Calculated properties

Sn4NiPd (010) [P2_1/c], 10.4 Å film | PBEsol (remark: doubtful: the cells may differ in a second way, such as a distortion that only some of them made, so their differences needn't come from the stated change) | D(E) averaged from about 0.2 eV below to about 0.2 eV above EF: 0.437 states/eV per atom
MnBa3N3 [P6_3/m] | r²SCAN | atomic volume: 22.5 Å³ per atom
BaPd2Sb2, (100) film, about 7 Å thick, with Ni for the outermost Pd | HSE06 | theoretical band gap: 0.00 eV
InAu14Pd [Amm2], neutral Au-site vacancy (site 4 of 7), 32-atom cell, from the pure elements | optPBE-vdW (remark: doubtful: it includes the strain energy of another functional's geometry) | E_form: 0.05 eV
RhNb2 (100) [I4/mcm], 6.2 Å film | r2SCAN+SOC | D(E) averaged from about 0.2 eV below to about 0.2 eV above EF: 1.265 states/eV per atom
AlB2N2P (100) [I-4m2], 8.9 Å film | r2SCAN+D3(BJ)-ATM | electron affinity: 3.70 eV
InCo4S8 (001) [F-43m], 9.6 Å film | PBEsol | E_vac − EF: 5.42 eV
TlAsTe2 [R-3m] | PBEsol (remark: doubtful: it relaxed to a cell whose proportions differ from the given one's by over 8%) | atomic volume: 29.4 Å³ per atom
K3Cs3H4F2 [C2] | BLYP (remark: doubtful: it includes the strain energy of another functional's geometry) | enthalpy of mixing ΔH_mix from the Immm end members K3H2F and Cs3H2F: 22.65 meV per atom
Ti9In2GaN3 [P-3m1] | SevenNet-0 (machine-learned potential) | atomic volume: 14.5 Å³ per atom
BaLaNi2As2 [P-3m1], (11-20) surface, 6.2 Å film | vdW-DF-C09 | D(E) averaged from about 0.2 eV below to about 0.2 eV above EF: 1.135 states/eV per atom
SnPbSSe [Cm] | PET-OMat-S (machine-learned potential) (remark: without LO-TO splitting) | highest-frequency Γ mode without LO–TO splitting: 186 cm^-1
Ni2InSn [Pmm2], neutral In vacancy (next to 2 In, 6 Ni and 1 Sn), 24-atom cell, from the pure elements | PBEsol | E_form: 1.85 eV
Ge2SeTe, Li-on-Ge substitution (3-fold site) in a sheet, 25% Li | HSE06 | theoretical widest band gap in the vicinity of the Fermi level: 0.556 eV | theoretical energy of the lowest unoccupied state relative to the highest occupied state: 0.000 eV
GeSe2 [C2/m] | GW (G₀W₀@r2SCAN) | theoretical widest band gap in the vicinity of the Fermi level: 2.314 eV | theoretical energy of the lowest unoccupied state relative to the highest occupied state: 2.314 eV; vs experimental value: GeSe2 (amorphous): optical gap = 2.2 eV (optical absorption)
Al3MgSr [I-4m2], neutral interstitial Mg, 45-atom cell, from the pure elements | optB88-vdW (remark: doubtful: it includes the strain energy of another functional's geometry) | E_form: 2.01 eV
La5CaS8 [I-4], neutral Ca on the La site (site 1 of 2), 28-atom cell, from the pure elements | PET-OMat-S (machine-learned potential) | E_form: -0.14 eV
Ni2Ir5Fe2, thin (001)-oriented layer, about 11 Å thick (on the ordered crystal's own axes), with Ru for the outermost Fe | r²SCAN | total magnetic moment per atom: 0.52 μB/atom
Al8CoZr2 [P4/mmm], neutral Al-site vacancy (site 3 of 3), 33-atom cell, from the pure elements | HSE06 (remark: doubtful: it includes the strain energy of another functional's geometry) | E_form: 1.97 eV
La4Au3Pb [Pmm2] | PBEsol | theoretical band gap: 0.00 eV
bct Sn [I4/mmm], (101) surface, 7.7 Å film | PBEsol (remark: doubtful) | D(E) averaged from about 0.2 eV below to about 0.2 eV above EF: 0.582 states/eV per atom
MnFe2Ge [Fm-3m], (110) surface, 6.0 Å film | SevenNet-l3i5 (machine-learned potential) | surface energy σ: 1.43 J m-2
Ga6Hf10N (10-11) [P-31m], 8.7 Å film | BEEF-vdW | D(E) averaged from about 0.2 eV below to about 0.2 eV above EF: 0.913 states/eV per atom
AgF [P6_3/mmc], neutral interstitial F, 36-atom cell | PBEsol | D(E) averaged from about 0.4 eV below to about 0.4 eV above EF: 0.678 states/eV per atom
Co4WTa (10-10) [P6_3mc], 4.0 Å film | PBEsol+DMFT | largest lasting magnetic moment of any d shell in the paramagnetic regime: 0.661 μB | max. instantaneous d moment: 1.590 μB | m*/m_band: 1.829
ZnRh2Ge (110) [Fm-3m], 10.6 Å film | r²SCAN | mean NN distance: 2.534 Å | film thickness (nucleus to nucleus): 8.962 Å | minimum atomic pair distance r_min: 2.463 Å
Pd4Ag [Immm], (001) surface, 6.9 Å film | PBEsol | D(E) averaged from about 0.2 eV below to about 0.2 eV above EF: 1.868 states/eV per atom
Al2Te5 [C2/m], sheet, 3 layers | HSE06+D3 | energy of cleavage: 0.20 J m-2
AlGaAsSb (010) [Cm], 5.3 Å film | PBEsol | D(E) averaged from about 0.2 eV below to about 0.2 eV above EF: 0.337 states/eV per atom
H6AlO4I [C2/c], S-on-I substitution, 1 in 4 | r2SCAN+D3(BJ)-ATM | theoretical widest band gap in the vicinity of the Fermi level: 3.134 eV | theoretical energy of the lowest unoccupied state relative to the highest occupied state: 1.169 eV
Hf2WAl2Ga [C2/m] | HSE06 | theoretical band gap: 0.00 eV
Al2B2N3As [Cm], (010) surface, 6.6 Å film | BLYP | E_vac − E_VBM: 4.21 eV